Calculated properties

transition-state theory on rev-vdW-DF2//r2SCAN+rVV10 gives the etch step (*Si)Ge(OH)3 + HF(g) → *SiH + GeF(OH)3(g) (HF breaking the last Ge-Si back bond) on H-Si(111) surface with each top Si atom singly terminated (simulation cell of 1.15 nm²) (remark: r2SCAN+rVV10 missed its lab check on barriers) a log10 of the reaction rate per free site in s⁻¹ from the gas phase at 1 Torr and 25 °C of -20.0, a log10 of the reaction rate per free site in s⁻¹ from the gas phase at 1 Torr and 250 °C of -10.7, a log10 of the reaction rate per free site in s⁻¹ from the gas phase at 1 Torr and 600 °C of -5.6, a log10 of the rate constant in s⁻¹ for reaction from the adsorbed state at 25 °C of -18.7, a log10 of the rate constant in s⁻¹ for reaction from the adsorbed state at 250 °C of -5.6 and a log10 of the rate constant in s⁻¹ for reaction from the adsorbed state at 600 °C of 1.5.
transition-state theory on HSE06-D3(BJ)//r2SCAN+rVV10 gives the etch step (*O)3Si(CH3) + HCl(g) → (*O)2SiCl(CH3) + *OH (HCl breaking the Si-O back bond) on α-cristobalite SiO2(101) with 4.9 single silanols per nm² (1.63 nm² cell) (remark: r2SCAN+rVV10 missed its lab check on barriers) a log10 of the reaction rate per free site in s⁻¹ from the gas phase at 1 Torr and 25 °C of -22.2, a log10 of the reaction rate per free site in s⁻¹ from the gas phase at 1 Torr and 250 °C of -11.7, a log10 of the reaction rate per free site in s⁻¹ from the gas phase at 1 Torr and 600 °C of -6.1, a log10 of the rate constant in s⁻¹ for reaction from the adsorbed state at 25 °C of -19.8, a log10 of the rate constant in s⁻¹ for reaction from the adsorbed state at 250 °C of -6.3 and a log10 of the rate constant in s⁻¹ for reaction from the adsorbed state at 600 °C of 0.9.
transition-state theory on ωB97M-V//r2SCAN+rVV10 predicts that the reaction SiCl2(g) + Cl* → SiCl3* (insertion in a surface bond) at a surface Ge atom next to Ge on Si(001)-(2×1):Cl (A = 2.36 nm² per surface cell) (remark: not checked against measurements) has a log10 of the reaction rate per free site in s⁻¹ from the gas at 1 Torr and 400 °C of 0.3, a log10 of the reaction rate per free site in s⁻¹ from the gas at 1 Torr and 600 °C of 0.6, a log10 of the reaction rate per free site in s⁻¹ from the gas at 1 Torr and 800 °C of 0.8, a log10 of the reaction rate per free site in s⁻¹ from the gas at 1 Torr and 1000 °C of 1.0, a log10 of the rate constant in s⁻¹ from the adsorbed state at 400 °C of 8.9 and a log10 of the rate constant in s⁻¹ from the adsorbed state at 600 °C of 9.6.